crystal; space group; functional; heat of formation [eV/atom]
F₅NaSe; Pnma, orthorhombic; r2SCAN meta-GGA; -2.18
BiClO₂Zn; P2₁/m, monoclinic; r2SCAN+rVV10; -1.49
Cl₉Cs₃Pu₂Sr; P3̄m1, trigonal; r2SCAN+U; -2.38
FeNi₂Pt; I4/mmm, tetragonal; r2SCAN meta-GGA; -0.19
Y2ZnGe3; Pnma; r2SCAN meta-GGA; -0.73
BiC₂GaY₄; P6̄m2, hexagonal; r2SCAN meta-GGA; -0.61
PdC₁₀N₂H₈I₂Cl₂; P1̄, triclinic; r2SCAN+rVV10; -0.06
La2PtZn2; C2/m; r2SCAN meta-GGA; -0.69